Simulation summary

At the r2SCAN level, an O atom (bonded to 4 In; 4.00 Å from the defect) at an O vacancy (charge 0; the missing O was bonded to 3 In and 1 Zn; nearest metals In at 1.9 Å, Zn at 2.3 Å, In at 2.4 Å, In at 2.5 Å and Zn at 2.8 Å) in amorphous In-Ga-Zn oxide (In:Ga:Zn = 2:1:3) (remark: not checked against measurements; a learned potential made the glass; it may ionize in a larger cell; with the core hole its sign may differ) shows an initial-state O 1s binding-energy shift (relative to its element's mean in the defect-free film) of -0.11 eV and an initial-state O 1s binding-energy shift (relative to the same atom without the defect) of -0.17 eV.